First-principles data

[r2SCAN meta-GGA] Hf on In's site near the interface of amorphous HfO2 on amorphous In3GaZn2O8, 2.4 Å into the amorphous In3GaZn2O8 from interface 1, at a site bonded to 6 O, Fermi level at the VBM of amorphous In3GaZn2O8, against hcp Hf and tetragonal In (remark: one site in one model; not checked against measurements): E^f (q = +1) = -6.97 eV
[r²SCAN+rVV10//rev-vdW-DF2] CH2CH* on Si-terminated HfSi(210) (cell axes b < c < a) (remark: the same calculation in rev-vdW-DF2 missed its lab check): formation energy w.r.t. CH4(g) + H2(g) = 1.82 eV
[HSE06 hybrid DFT] interstitial O near the interface of amorphous HfO2 on amorphous InGaZnO4, 1.6 Å into the amorphous InGaZnO4 from interface 1, bonded to 1 In + 1 O + 1 Zn at charge 0, bonded to 1 Hf + 1 In + 1 Zn at charge -2, Fermi level at the VBM of amorphous InGaZnO4, against O2 molecules (remark: one site in one model; includes a wider rearrangement of the stack; not converged with the cell's size; not checked against measurements): E^f (q = -2) = 4.47 eV
[RPBE//rev-vdW-DF2] atomic Si adsorbed on Ru/Si-terminated CsCl-type RuSi(110) precovered with 6.2 C per nm², 0.97 nm² cell (remark: the same calculation in rev-vdW-DF2 missed its lab check on clean surfaces; the surface itself rearranges; may include a further rebuilding of the surface): formation energy w.r.t. SiH4(g) + H2(g) = 0.40 eV, shift in adsorption energy vs. the clean surface (positive if weaker) = 0.13 eV
[optB88-vdW//rev-vdW-DF2] CH3O adsorbate on Ru(10-15) precovered with acetylacetonate (acac) at an areal density of 1.8 nm⁻², 1.69 nm² cell, acac: acetylacetonate (remark: the same calculation in rev-vdW-DF2 missed its lab check on clean surfaces): E_form (ref. CH4(g), H2O(g), H2(g)) = -0.28 eV
[RPBE//rev-vdW-DF2] Ti(CH2)(CH3)Cp2 adsorbed on Si/Ti-terminated Ti5Si3(0001) (remark: the same calculation in rev-vdW-DF2 missed its lab check; a bond is so stretched that an adsorbate may be little more than its pieces; the program warned about an electronic state; an adsorbate's ring lies on the surface, and has nearly left its metal): formation energy relative to Ti(s), CH4(g) and H2(g) = 13.71 eV
[r2SCAN meta-GGA] an O vacancy near the interface of amorphous La2O3 on amorphous HfO2, 4.3 Å into the amorphous HfO2 from interface 1, at a site bonded to 3 Hf, Fermi level at the VBM of amorphous La2O3, against O2 molecules (remark: one site in one model; not checked against measurements): E^f (q = +1) = 4.40 eV, E^f (q = 0) = 6.92 eV
[HSE06 hybrid DFT] near-interface In vacancy at HfO2 on In-terminated InAs(001), 6.7 Å into the InAs from interface 2, the lower cation-terminated (001) face of InAs against HfO2, at a site bonded to 4 As, Fermi level at the VBM of InAs, against tetragonal In (remark: one site in one model; a hybrid's energy for a metal is a doubtful reference; not checked against measurements): E^f (q = -2) = 4.27 eV, E^f (q = -3) = 4.85 eV
[r2SCAN meta-GGA] substitutional F at the O site in a-InGaZnO with In:Ga:Zn = 3:1:2, at an O site originally bonded to Zn at 1.94 Å, Ga at 1.95 Å, Zn at 2.06 Å, In at 2.24 Å, Fermi level at the conduction band minimum, against ½F2 and ½O2 (remark: a learned potential made the glass; not checked against measurements; one site in one model; may include the glass's own relaxation; includes a lasting rearrangement of the glass): defect formation energy E^f[X^q] for q = +1 = -1.62 eV
[r²SCAN+rVV10//rev-vdW-DF2] hfac adsorbed on Al-terminated θ-CuAl2(001) precovered with 8.2 F per nm², 1.83 nm² cell, hfac: hexafluoroacetylacetonate (remark: the same calculation in rev-vdW-DF2 missed its lab check on clean surfaces; the surface itself rearranges; the layer rearranges into a lower form than its reference; an adsorbed state may be short-lived; may include a further rebuilding of the surface): E_f (vs. H2O(g), CH4(g), HF(g), H2(g)) = 6.95 eV, shift in adsorption energy vs. the clean surface (positive if weaker) = 0.00 eV
[RPBE//rev-vdW-DF2] atomic H adsorbed on Si-terminated CoSi2(111) precovered with 0.7 iPr-dad per nm², 1.49 nm² cell, iPr-dad: 1,4-diisopropyl-1,4-diazabutadiene (remark: the same calculation in rev-vdW-DF2 missed its lab check on clean surfaces): ΔE_form, H2(g) reference = -0.23 eV
[r²SCAN+rVV10//rev-vdW-DF2] Al(acac) adsorbed on Al/Cu-terminated η2-CuAl(001) (axes b < c < a), acac: acetylacetonate (remark: the same calculation in rev-vdW-DF2 missed its lab check): energy of formation from Al(s), CH4(g), H2O(g) and H2(g) = 3.29 eV